DFT results

PBE gives L11 PtCu (space group R-3m, rhombohedral) a ρλ figure of merit for basal-plane transport of 6.535 10⁻¹⁶ Ω m² and a ρλ product along [001] of 14.46 10⁻¹⁶ Ω m². PBEsol gives MoTaW2 (space group P4/mmm, tetragonal) (in the TiTaW2 lattice) a ρλ figure of merit for basal-plane transport of 9.992 10⁻¹⁶ Ω m² and a ρλ product along [001] of 9.754 10⁻¹⁶ Ω m². r²SCAN gives 1T-LiTiS2 a ρλ figure of merit for basal-plane transport of 10.45 10⁻¹⁶ Ω m² and a ρλ product along [001] of 80.74 10⁻¹⁶ Ω m². r²SCAN predicts that PtCu2 (space group I4/mmm, tetragonal) has a ρλ figure of merit for basal-plane transport of 7.418 10⁻¹⁶ Ω m² and a ρλ product along [001] of 10.33 10⁻¹⁶ Ω m². PBEsol gives B1 LaTe ((111)-plane biaxial strain: -4.5%) a ρλ figure of merit for basal-plane transport of 14.86 10⁻¹⁶ Ω m², a ρλ product along [001] of 14.63 10⁻¹⁶ Ω m², an E_strained − E_unstrained of 16.20 meV per atom and a direction-averaged in-plane stress σ_ip (positive for tension) of -1.866 GPa. PBE predicts that Au ((001)-plane biaxial strain: +2%) has a ρλ figure of merit for basal-plane transport of 8.744 10⁻¹⁶ Ω m², a ρλ product along [001] of 8.940 10⁻¹⁶ Ω m² and a direction-averaged in-plane stress σ_ip (positive for tension) of 0.072 GPa. PBEsol predicts that Ba2N (space group R-3m, rhombohedral) (at 2 GPa) has a ρλ figure of merit for basal-plane transport of 19.22 10⁻¹⁶ Ω m² and a ρλ product along [001] of 49.02 10⁻¹⁶ Ω m². PBEsol predicts that V2WCN2 (space group P3m1, trigonal) has a ρλ figure of merit for basal-plane transport of 22.87 10⁻¹⁶ Ω m², a ρλ product along [001] of 62.19 10⁻¹⁶ Ω m², a Poisson's ratio (Voigt–Reuss–Hill average) of 0.204, a polycrystalline longitudinal sound velocity of 8.531 km s⁻¹, a polycrystalline transverse sound velocity of 5.200 km s⁻¹ and a θ_D from elastic constants of 819.2 K. PBE predicts that RuRh (space group R-3m, rhombohedral) has a ρλ figure of merit for basal-plane transport of 3.832 10⁻¹⁶ Ω m² and a ρλ product along [001] of 4.748 10⁻¹⁶ Ω m². r²SCAN predicts that Ta2RuPt (space group I4/mmm, tetragonal) has a ρλ figure of merit for basal-plane transport of 7.133 10⁻¹⁶ Ω m² and a ρλ product along [001] of 13.73 10⁻¹⁶ Ω m². r²SCAN predicts that Pd ((001)-plane biaxial strain: +1.5%) has a ρλ figure of merit for basal-plane transport of 4.354 10⁻¹⁶ Ω m², a ρλ product along [001] of 4.468 10⁻¹⁶ Ω m², an E_strained − E_unstrained of 1.596 meV per atom and a direction-averaged in-plane stress σ_ip (positive for tension) of 0.989 GPa. r²SCAN gives AlB2-type YB2 (space group P6/mmm, hexagonal) a ρλ figure of merit for basal-plane transport of 11.25 10⁻¹⁶ Ω m² and a ρλ product along [001] of 15.29 10⁻¹⁶ Ω m². optB88-vdW predicts that B2 RuAl ((001)-plane biaxial strain: +1.6%) has a ρλ figure of merit for basal-plane transport of 5.886 10⁻¹⁶ Ω m², a ρλ product along [001] of 5.368 10⁻¹⁶ Ω m² and a direction-averaged in-plane stress σ_ip (positive for tension) of 4.822 GPa. PBEsol gives L12 Pt3Sn (space group Pm-3m, cubic) ((001)-plane biaxial strain: -1%) a ρλ figure of merit for basal-plane transport of 28.60 10⁻¹⁶ Ω m², a ρλ product along [001] of 36.19 10⁻¹⁶ Ω m², an E_strained − E_unstrained of 2.602 meV per atom and a direction-averaged in-plane stress σ_ip (positive for tension) of -2.664 GPa. r²SCAN gives fluorite-type LuH2 (space group Fm-3m) (+2.25% biaxial strain in the (001) plane, other dimensions held) a ρλ figure of merit for basal-plane transport of 14.23 10⁻¹⁶ Ω m², a ρλ product along [001] of 14.62 10⁻¹⁶ Ω m², an E_strained − E_unstrained of 7.154 meV per atom and a direction-averaged in-plane stress σ_ip (positive for tension) of 4.653 GPa. r²SCAN predicts that CuS (space group P63/mmc, hexagonal) has a ρλ figure of merit for basal-plane transport of 10.61 10⁻¹⁶ Ω m² and a ρλ product along [001] of 5.216 10⁻¹⁶ Ω m². r²SCAN predicts that BV2 (space group P-3m1, trigonal) (in the CV2 lattice) has a ρλ figure of merit for basal-plane transport of 7.177 10⁻¹⁶ Ω m² and a ρλ product along [001] of 15.82 10⁻¹⁶ Ω m². r²SCAN gives B2 LuAu ((001)-plane biaxial strain: +3%) a ρλ figure of merit for basal-plane transport of 10.63 10⁻¹⁶ Ω m², a ρλ product along [001] of 11.92 10⁻¹⁶ Ω m² and a direction-averaged in-plane stress σ_ip (positive for tension) of 3.879 GPa. r²SCAN predicts that ScP2 (space group P6/mmm) has a ρλ figure of merit for basal-plane transport of 6.295 10⁻¹⁶ Ω m² and a ρλ product along [001] of 16.54 10⁻¹⁶ Ω m². r²SCAN gives AlZrC2 (space group R-3m, rhombohedral) a ρλ figure of merit for basal-plane transport of 7.531 10⁻¹⁶ Ω m² and a ρλ product along [001] of 9.016 10⁻¹⁶ Ω m². PBEsol gives Y2C (space group R-3m, rhombohedral) ((0001)-plane biaxial strain: +4.5%) a ρλ figure of merit for basal-plane transport of 15.46 10⁻¹⁶ Ω m², a ρλ product along [001] of 39.78 10⁻¹⁶ Ω m², an E_strained − E_unstrained of 49.91 meV per atom and a direction-averaged in-plane stress σ_ip (positive for tension) of 7.311 GPa. r²SCAN predicts that RuCu2 (space group I4/mmm, tetragonal) has a ρλ figure of merit for basal-plane transport of 4.890 10⁻¹⁶ Ω m² and a ρλ product along [001] of 18.06 10⁻¹⁶ Ω m². PBEsol predicts that SrGa2 (space group P6/mmm, hexagonal) has a ρλ figure of merit for basal-plane transport of 16.34 10⁻¹⁶ Ω m² and a ρλ product along [001] of 33.20 10⁻¹⁶ Ω m². rVV10 gives L10 PdZn (space group P4/mmm, tetragonal) a ρλ figure of merit for basal-plane transport of 15.58 10⁻¹⁶ Ω m² and a ρλ product along [001] of 7.673 10⁻¹⁶ Ω m². r²SCAN predicts that gamma TiAl has a ρλ figure of merit for basal-plane transport of 8.502 10⁻¹⁶ Ω m² and a ρλ product along [001] of 10.61 10⁻¹⁶ Ω m². PBEsol predicts that tetragonal LaC2 (space group I4/mmm) has a ρλ figure of merit for basal-plane transport of 14.09 10⁻¹⁶ Ω m² and a ρλ product along [001] of 9.589 10⁻¹⁶ Ω m². r2SCAN+D3(BJ)-ATM gives TaGaN2 (space group P3m1, trigonal) (in the TaAlN2 lattice) a ρλ figure of merit for basal-plane transport of 16.40 10⁻¹⁶ Ω m² and a ρλ product along [001] of 9.536 10⁻¹⁶ Ω m². PBEsol predicts that TaNbP2 (space group P4/mmm) has a ρλ figure of merit for basal-plane transport of 5.809 10⁻¹⁶ Ω m², a ρλ product along [001] of 6.221 10⁻¹⁶ Ω m², a Poisson's ratio (Voigt–Reuss–Hill average) of 0.310, a polycrystalline longitudinal sound velocity of 5.865 km s⁻¹, a polycrystalline transverse sound velocity of 3.080 km s⁻¹ and a θ_D from elastic constants of 408.9 K. PBEsol predicts that Zr2HfCN2 (space group P-3m1, trigonal) has a ρλ figure of merit for basal-plane transport of 8.702 10⁻¹⁶ Ω m², a ρλ product along [001] of 10.97 10⁻¹⁶ Ω m², a Poisson's ratio (Voigt–Reuss–Hill average) of 0.222, a polycrystalline longitudinal sound velocity of 7.281 km s⁻¹, a polycrystalline transverse sound velocity of 4.350 km s⁻¹ and a θ_D from elastic constants of 625.9 K. PBEsol gives Cu ((001)-plane biaxial strain: -1.5%) a ρλ figure of merit for basal-plane transport of 6.478 10⁻¹⁶ Ω m², a ρλ product along [001] of 6.372 10⁻¹⁶ Ω m² and an E_strained − E_unstrained of 3.147 meV per atom. PBEsol predicts that NbRh (space group P63/mmc, hexagonal) has a ρλ figure of merit for basal-plane transport of 8.837 10⁻¹⁶ Ω m² and a ρλ product along [001] of 7.823 10⁻¹⁶ Ω m². RPBE gives TiN (uniaxial strain ∥ [111]: -1%) a ρλ figure of merit for basal-plane transport of 6.148 10⁻¹⁶ Ω m², a ρλ product along [001] of 6.051 10⁻¹⁶ Ω m², an E_strained − E_unstrained of 1.235 meV per atom and a uniaxial stress (tension positive) of -4.009 GPa.